Cl diffusion along the Σ17 (530)[001] symmetric tilt grain boundary in bcc Mo; DFT-PBEsol (remark: the same calculation in r2SCAN missed its lab check); sum of migration energy along [001] and any defect formation energy 1.49 eV; sum of migration energy along [3-50] and any defect formation energy 2.49 eV; activation energy in the easiest direction minus the bulk value -1.67 eV; activation energy of the triple product sδD_gb minus that of bulk diffusion (easiest direction) -3.37 eV